DFT results

DFT-PBE gives YFeCo2 [R-3m, #166] a highest magnetic moment on any atom of 2.52 Bohr magnetons, a J_s of 0.88 T, a modulus of the electron spin polarization P(E_F) of 45 % and an E(lowest non-FM order) − E(FM) of 93 meV per magnetic atom.

DFT-r2SCAN gives Ni2Fe(CN)6 [P-31m, #162] a highest magnetic moment on any atom of 1.61 Bohr magnetons, a J_s of 0.26 T and an E(lowest non-FM order) − E(FM) of 1 meV per magnetic atom.

DFT-r2SCAN predicts that CuClF [P2_1, #4] has a highest magnetic moment on any atom of 0.63 Bohr magnetons, a J_s of 0.00 T and an E(lowest non-FM order) − E(FM) of -56 meV per magnetic atom.

r²SCAN+U gives cobalt dioxide (CoO2) [Pna2_1, #33] a highest magnetic moment on any atom of 2.80 Bohr magnetons, a J_s of 0.00 T and an E(lowest non-FM order) − E(FM) of -636 meV per magnetic atom.

r²SCAN+U gives MoClF2 [I4_1/amd, #141] a highest magnetic moment on any atom of 1.72 Bohr magnetons, a J_s of 0.00 T and an E(lowest non-FM order) − E(FM) of -33.4 meV per magnetic atom.

DFT-r2SCAN predicts that LiFe2P2 [P4mm, #99] has a highest magnetic moment on any atom of 2.35 Bohr magnetons, a J_s of 0.00 T, a modulus of the electron spin polarization P(E_F) of 0.0 % and an E(lowest non-FM order) − E(FM) of -128 meV per magnetic atom.

DFT-r2SCAN predicts that MgCr5SeS7 [R3m, #160] has a highest magnetic moment on any atom of 3.27 Bohr magnetons, a J_s of 0.70 T, a modulus of the electron spin polarization P(E_F) of 100 % and an E(lowest non-FM order) − E(FM) of 27.8 meV per magnetic atom.

r²SCAN+rVV10 gives Eu(OCN)2 [Fdd2, #43] a highest magnetic moment on any atom of 6.78 Bohr magnetons, a J_s of 0.84 T and an E(lowest non-FM order) − E(FM) of 1 meV per magnetic atom.

DFT-r2SCAN gives VMnOsGe [F-43m, #216] a highest magnetic moment on any atom of 3.11 Bohr magnetons, a J_s of 0.10 T and a modulus of the electron spin polarization P(E_F) of 16 %.

DFT-PBE predicts that CuMnSeI [P4/nmm, #129] has a highest magnetic moment on any atom of 3.64 Bohr magnetons, a J_s of 0.00 T and an E(lowest non-FM order) − E(FM) of -645 meV per magnetic atom.

r²SCAN+rVV10 predicts that Cs2AgTcCl6 [Fm-3m, #225] has a highest magnetic moment on any atom of 1.43 Bohr magnetons.

r²SCAN+rVV10 gives LaTiI6 [R3] (remark: the magnetic order is undecided) a highest magnetic moment on any atom of 0.92 Bohr magnetons, a J_s of 0.04 T and an E(lowest non-FM order) − E(FM) of 0.0 meV per magnetic atom.

r²SCAN+rVV10 predicts that titanium tribromide (TiBr3) [R-3c, #167] has a highest magnetic moment on any atom of 0.86 Bohr magnetons and a J_s of 0.00 T.

DFT-HSE06 gives Ba2FeO3 [Immm] a highest magnetic moment on any atom of 3.40 Bohr magnetons, a J_s of 0.00 T and an E(lowest non-FM order) − E(FM) of -73 meV per magnetic atom.

r²SCAN+U predicts that dittmarite-type KNiPO4·H2O has a highest magnetic moment on any atom of 1.71 Bohr magnetons, a J_s of 0.00 T and an E(lowest non-FM order) − E(FM) of -3 meV per magnetic atom.

DFT-PBEsol gives Y2Ru3Al [P63/mmc] (remark: the magnetic order is undecided) a highest magnetic moment on any atom of 0.38 Bohr magnetons, a J_s of 0.13 T, a modulus of the electron spin polarization P(E_F) of 19 % and an E(lowest non-FM order) − E(FM) of 1 meV per magnetic atom.

PBE+U gives Li2Mn3O7 [C2/m] a highest magnetic moment on any atom of 2.83 Bohr magnetons, a J_s of 0.00 T and an E(lowest non-FM order) − E(FM) of -15 meV per magnetic atom.

DFT-r2SCAN predicts that Sr4CoO5 [P2_1/m, #11] has a highest magnetic moment on any atom of 2.30 Bohr magnetons, a J_s of 0.00 T and an E(lowest non-FM order) − E(FM) of -77.9 meV per magnetic atom.

DFT-PBE predicts that Gd6MgSb2 [P-62m] has a highest magnetic moment on any atom of 7.41 Bohr magnetons, a J_s of 2.07 T, a modulus of the electron spin polarization P(E_F) of 25 % and an E(lowest non-FM order) − E(FM) of 45 meV per magnetic atom.

r²SCAN+rVV10 predicts that Rb2BaCrBr6 [P-1, #2] has a highest magnetic moment on any atom of 3.53 Bohr magnetons, a J_s of 0.00 T and an E(lowest non-FM order) − E(FM) of -2 meV per magnetic atom.

r²SCAN+rVV10 gives YFeO3 [P63/mmc] a highest magnetic moment on any atom of 3.70 Bohr magnetons, a J_s of 0.00 T and an E(lowest non-FM order) − E(FM) of -227 meV per magnetic atom. When YFeO3 (Pnma) is measured, the saturation magnetisation is 0.01049 T (weak ferromagnetism of canted antiferromagnet).

DFT-r2SCAN predicts that ZrFeNi4 [F-43m, #216] has a highest magnetic moment on any atom of 3.24 Bohr magnetons, a J_s of 0.65 T, a modulus of the electron spin polarization P(E_F) of 32 % and an E(lowest non-FM order) − E(FM) of 133.4 meV per magnetic atom.

r²SCAN+U predicts that K4Ni3F11 [Cmmm, #65] has a highest magnetic moment on any atom of 1.68 Bohr magnetons, a J_s of 0.00 T and an E(lowest non-FM order) − E(FM) of -35 meV per magnetic atom.

r²SCAN+D4 gives Li3MoBr6 [P-62m, #189] a highest magnetic moment on any atom of 1.87 Bohr magnetons and a J_s of 0.00 T.

r²SCAN+rVV10 predicts that barium monoferrite (BaFe2S4) has a highest magnetic moment on any atom of 3.12 Bohr magnetons and a J_s of 0.00 T.

DFT-r2SCAN predicts that KCuCoS2 [Cccm] has a highest magnetic moment on any atom of 2.12 Bohr magnetons, a J_s of 0.00 T and an E(lowest non-FM order) − E(FM) of -104 meV per magnetic atom.

r²SCAN+rVV10 gives MgCrN2 [Pna2_1, #33] a highest magnetic moment on any atom of 1.68 Bohr magnetons, a J_s of 0.50 T, a modulus of the electron spin polarization P(E_F) of 100 % and an E(lowest non-FM order) − E(FM) of 46 meV per magnetic atom.

DFT-PBEsol predicts that Mn5CH3 [Cmcm, #63] has a highest magnetic moment on any atom of 1.03 Bohr magnetons, a J_s of 0.00 T, a modulus of the electron spin polarization P(E_F) of 0.0 % and an E(lowest non-FM order) − E(FM) of -13 meV per magnetic atom.

r²SCAN+U gives elpasolite Rb2NaVF6 a highest magnetic moment on any atom of 1.54 Bohr magnetons and an E(lowest non-FM order) − E(FM) of 0.0 meV per magnetic atom.

r²SCANh gives Sr3VHO4 [Pmmm, #47] a highest magnetic moment on any atom of 1.32 Bohr magnetons, a J_s of 0.00 T and an E(lowest non-FM order) − E(FM) of -117 meV per magnetic atom.

DFT-PBE gives Be2MnN2 [C2/c, #15] a highest magnetic moment on any atom of 3.39 Bohr magnetons, a J_s of 0.00 T and an E(lowest non-FM order) − E(FM) of -355 meV per magnetic atom.

DFT-r2SCAN predicts that KNiCrF6 [Imma, #74] has a highest magnetic moment on any atom of 2.37 Bohr magnetons, a J_s of 0.09 T and an E(lowest non-FM order) − E(FM) of -12 meV per magnetic atom.